## TiFeAs (P-62m, #189)
DFT (PBEsol) results
magnetization M: 0.53 Bohr magnetons per atom

## CrNiGe (P63/mmc)
PBEsol+SOC results
remark: not the ground state
magnetization M: 0.62 Bohr magnetons per atom

## Zn3LiKO4 (Cm, #8), +1.5% biaxial strain parallel to (001), zero out-of-plane strain
HSE06 hybrid DFT results
theoretical energy band gap: 3.26 eV

## Al4CuPtCa2 (Amm2, #38)
DFT (PBEsol) results
calculated density: 4.889 g/cm^3
average distance from each atom to its closest neighbor: 2.611 angstrom
lattice parameter a: 7.068 angstrom
unit-cell edge length b: 4.145 angstrom
c: 10.36 angstrom
mean first-shell distance ⟨R⟩ for the Ca site: 3.360 angstrom

## AlGa2BiN4 (Aem2, #39)
r2SCAN meta-GGA results
directionally averaged hole effective mass (harmonic mean): 1.317 m_0
ΔE vs. I-4 order: 2.314 meV per atom

## Ga6Zn6Cr (C2/m, #12)
r2SCAN meta-GGA results
magnetization M: 0.25 Bohr magnetons per atom

## PtRh6Mg (C2/m, #12)
DFT (PBEsol) results
calculated density: 12.39 g/cm^3
average distance from each atom to its closest neighbor: 2.684 angstrom
lattice parameter a: 8.530 angstrom
unit-cell edge length b: 3.840 angstrom
c: 7.682 angstrom
lattice parameter β (conventional cell): 116.9 °

## FeNi2 (P-3m1)
DFT (PBEsol) results
local orbital moment on the most magnetic species: 0.065 Bohr magnetons